Computed values

We ran r2SCAN+SOC on a neutral iridium vacancy (V_Ir) in Ir4SrZn8 (space group C2/m) (26-atom cell) and found that its density of states within about 0.4 eV of the Fermi level is 0.392 states/eV per atom.
We ran GGA-PBEsol on Se substituting for Ga (site 1 of 2) in hexagonal Ga2S3 (space group P61) (1 in 12) and found that its substitution energy is 3.17 eV.